We ran r2SCAN on Co2Cu3Al2 [R3m, No. 160] and found that its calculated E_gap is 0.00 eV. We ran r2SCAN on Li8Pb3 [C2/m, No. 12] and found that its shortest interatomic distance d_min is 2.827 Å. When a neutral Zr vacancy in ZrNiCu4 [F-43m] (24-atom cell, from the pure elements) is calculated with SevenNet-0 (machine-learned potential), the energy of formation is 2.79 eV. We ran r2SCAN on Hf4RuRh3 [I4/mmm, No. 139] and found that its formation energy per atom is -0.86 eV/atom.